Si(111), with one OH on each top Si atom, ordered monolayer of the aminosilane C8H21NSi (O-H* + R-SiMe2(NMe2) → O-SiMe2R* + HNMe2, R = butyl), packing density 2.61 molecules/nm², 1 per supercell by r²SCAN+rVV10 on rev-vdW-DF2 geometries (remark: not checked against measurements) -> reaction energy per molecule (from the uncoated surface and the gas, negative if favourable) -1.07 eV
clean h-La2O3(0001) surface, ordered monolayer of the amine C10H6F17N (R-NH2 → RNH2*, R = 1H,1H,2H,2H-perfluorodecyl), packing density 3.74 molecules/nm², 2 per supercell by r²SCAN+rVV10 on rev-vdW-DF2 geometries (remark: not checked against measurements) -> reaction energy per molecule (from the uncoated surface and the gas, negative if favourable) -1.57 eV
uncovered (110) surface of TiO2 with the rutile structure, ordered monolayer of the carboxylic acid C12H24O3 (R-COOH → RCOO* + H*, R = 11-hydroxyundecyl, H* on a surface anion), packing density 2.61 molecules/nm², 1 per supercell by r²SCAN+rVV10 on rev-vdW-DF2 geometries (remark: not checked against measurements; sensitive to the slab's thickness) -> reaction energy per molecule (from the uncoated surface and the gas, negative if favourable) -2.83 eV
clean Co(0001) single-crystal surface, ordered monolayer of the alkyne C20H38 (R-C≡CH → RCC* + ½ H2, R = octadecyl), packing density 5.44 molecules/nm², 2 per supercell by r²SCAN+rVV10 on rev-vdW-DF2 geometries (remark: not checked against measurements) -> reaction energy per molecule (from the uncoated surface and the gas, negative if favourable) -3.24 eV, work function of the uncoated surface 5.12 eV
clean Rh(111) single-crystal surface, ordered monolayer of the phosphonic acid C12H11O3P (R-PO(OH)2 → RPO3H* + ½ H2, R = biphenyl-4-yl), packing density 3.22 molecules/nm², 1 per supercell by optB88-vdW on rev-vdW-DF2 geometries (remark: not checked against measurements) -> reaction energy per molecule (from the uncoated surface and the gas, negative if favourable) -2.41 eV
clean Ni(111) single-crystal surface, ordered monolayer of the thiol C11H25NS (R-SH → RS* + ½ H2, R = 11-aminoundecyl), packing density 4.81 molecules/nm², 1 per supercell by optB88-vdW on rev-vdW-DF2 geometries (remark: not checked against measurements) -> reaction energy per molecule (from the uncoated surface and the gas, negative if favourable) -2.93 eV
diamond(111) with complete H termination of the top C atoms, one H each, ordered monolayer of the alkene C14H28 (C-H* + R-CH=CH2 → C-CH2CH2R*, R = dodecyl), packing density 4.56 molecules/nm², 1 per supercell by r²SCAN+rVV10 on rev-vdW-DF2 geometries (remark: not checked against measurements) -> reaction energy per molecule (from the uncoated surface and the gas, negative if favourable) -1.41 eV
clean (110) facet of NiAl, ordered monolayer of the alcohol C12H26O (R-OH → RO* + ½ H2, R = dodecyl), packing density 4.33 molecules/nm², 1 per supercell by optB88-vdW on rev-vdW-DF2 geometries (remark: not checked against measurements) -> reaction energy per molecule (from the uncoated surface and the gas, negative if favourable) -2.40 eV
adsorbate-free monoclinic ZrO2(001) surface, ordered monolayer of the sulfonic acid C10H5F17O3S (R-SO3H → RSO3* + H*, R = 1H,1H,2H,2H-perfluorodecyl, H* on a surface anion), packing density 3.73 molecules/nm², 1 per supercell by r²SCAN+rVV10 on rev-vdW-DF2 geometries (remark: not checked against measurements; the surface may rebuild to a lower form) -> reaction energy per molecule (from the uncoated surface and the gas, negative if favourable) -3.90 eV
bare wurtzite ZnO(10-10), ordered monolayer of the thiol C11H24OS (R-SH → RS* + H*, R = 11-hydroxyundecyl, H* on a surface anion), 4.47 molecules per nm², 3 per cell by BEEF-vdW on rev-vdW-DF2 geometries (remark: not checked against measurements) -> reaction energy per molecule (from the uncoated surface and the gas, negative if favourable) -2.23 eV
bare Ir(111), ordered monolayer of the sulfonic acid C18H38O3S (R-SO3H → RSO3* + ½ H2, R = octadecyl), 4.49 molecules per nm², 2 per cell by r²SCAN+rVV10 on rev-vdW-DF2 geometries (remark: not checked against measurements; a thicker slab probably binds a little more strongly) -> reaction energy per molecule (from the uncoated surface and the gas, negative if favourable) -2.75 eV
clean Au(111) single-crystal surface, ordered monolayer of the amine C18H39N (R-NH2 → RNH2*, R = octadecyl), packing density 3.92 molecules/nm², 2 per supercell by optB88-vdW on rev-vdW-DF2 geometries (remark: not checked against measurements; without the herringbone reconstruction; not every molecule is bonded to the surface) -> reaction energy per molecule (from the uncoated surface and the gas, negative if favourable) -2.64 eV